Calculations on a (11-20)-oriented ferroelectric LiO<sub>3</sub>Ta surface in R3c (d<sub>slab</sub> = 5.1 Å) with PBE yield an ionization potential of 6.39 eV. With HSE06@PBE, we obtain for a (11-20)-oriented wurtzite SZn surface in P6<sub>3</sub>mc (d<sub>slab</sub> = 9.5 Å) an ionization potential of 6.97 eV. When SZn (phase not stated) is measured, the ionisation energy is 7.6 eV. Calculations on the (010) surface of BaSeO3 in P21/m (5.6 Å film) with PBE yield an ionization potential of 6.21 eV. Calculations on a sheet of CdCl2 in P-4m2 (5 layers) with r2SCAN+D3(BJ) yield an ionization potential of 8.17 eV. Calculations on a (11-20)-oriented GaInPSb surface in P3m1 (d<sub>slab</sub> = 6.3 Å) with LDA yield an ionization potential of 4.99 eV. Calculations on a (11-20)-oriented CuPt-ordered AlAs<sub>2</sub>Ga surface (d<sub>slab</sub> = 8.1 Å) with r2SCAN yield an ionization potential of 5.44 eV. With PBEsol+U, we obtain for a (100)-oriented AlO<sub>4</sub>V surface in I-4m2 (d<sub>slab</sub> = 7.4 Å) an ionization potential of 7.96 eV. Calculations on a (100)-oriented Pb<sub>5</sub>Se<sub>4</sub>Te surface in C2/m (d<sub>slab</sub> = 12.6 Å) with PBEsol yield an ionization potential of 4.62 eV. Calculations on a (100)-oriented CGeSi<sub>2</sub> surface in Pmn2<sub>1</sub> (d<sub>slab</sub> = 10.1 Å) with PBEsol yield an ionization potential of 4.90 eV. With PBEsol+D3, we obtain for a two-dimensional structure of 4H-S<sub>2</sub>Sn (1L) an ionization potential of 6.67 eV. Experiment gives S2Sn (P-3m1) an ionisation energy of 6.54 eV. With PBE+D3(BJ), we obtain for a (11-20)-oriented AgLaO<sub>2</sub> surface in R-3m (d<sub>slab</sub> = 7.6 Å) an ionization potential of 4.20 eV. With HSE06, we obtain for a (010)-oriented GaInN<sub>4</sub>Sc<sub>2</sub> surface in P2<sub>1</sub>/m (d<sub>slab</sub> = 7.9 Å) an ionization potential of 4.45 eV.